{"formula": "HfZr2Rh3", "sg": "Immm", "case": "(010) surface, 8.7 Å film", "xc": "r2SCAN", "mean density of states in a window of roughly ±0.2 eV centred on E_F [states/eV per atom]": 0.771}
{"formula": "MgTiAu4", "case": "(010) thin film, about 9 Å thick ({001} on the underlying tetragonal axes), with Hg for the outermost Au", "xc": "vdW-DF-cx", "mean density of states in a window of roughly ±0.2 eV centred on E_F [states/eV per atom]": 0.803}
{"formula": "tetragonal Ru2Rh2NiAl5", "sg": "P4mm", "case": "(110) surface plane, 6.3 Å film", "xc": "HSE06", "mean density of states in a window of roughly ±0.2 eV centred on E_F [states/eV per atom]": 0.301}
{"formula": "Zr2Co2Sn", "case": "(100) film, about 11 Å thick (on the ordered crystal's own axes)", "xc": "PBEsol", "mean density of states in a window of roughly ±0.2 eV centred on E_F [states/eV per atom]": 0.731}
{"formula": "orthorhombic NbWB", "sg": "Cmcm", "case": "(100) surface plane, 9.7 Å film", "xc": "HSE06", "mean density of states in a window of roughly ±0.2 eV centred on E_F [states/eV per atom]": 0.477}
{"formula": "rhombohedral GeSbTe3", "sg": "R3m", "xc": "r²SCAN+rVV10", "mean density of states in a window of roughly ±0.2 eV centred on E_F [states/eV per atom]": 0.480}
{"formula": "trigonal PtPdTe3Se", "sg": "P3m1", "case": "free-standing 2D crystal, 3 layers", "xc": "LDA", "mean density of states in a window of roughly ±0.2 eV centred on E_F [states/eV per atom]": 0.450}
{"formula": "tetragonal Rh5Zn", "sg": "P4/mmm", "xc": "optB86b-vdW", "mean density of states in a window of roughly ±0.2 eV centred on E_F [states/eV per atom]": 1.266}
{"formula": "ZrTaO4", "sg": "P21/c", "case": "(001) surface, 5.3 Å film", "xc": "PBEsol", "mean density of states in a window of roughly ±0.2 eV centred on E_F [states/eV per atom]": 0.495}
{"formula": "tetragonal Rh2AgZn3", "sg": "P4/mmm", "case": "(101) surface plane, 11.5 Å film", "xc": "HISS", "mean density of states in a window of roughly ±0.2 eV centred on E_F [states/eV per atom]": 0.253}
{"formula": "monoclinic ZrTi4Ir", "sg": "C2/m", "case": "(010) surface plane, 9.0 Å film", "xc": "LDA", "mean density of states in a window of roughly ±0.2 eV centred on E_F [states/eV per atom]": 1.385}
{"formula": "monoclinic NbMo2SSe5", "sg": "Cm", "case": "free-standing 2D crystal, 1 layer", "xc": "rVV10", "mean density of states in a window of roughly ±0.2 eV centred on E_F [states/eV per atom]": 0.453}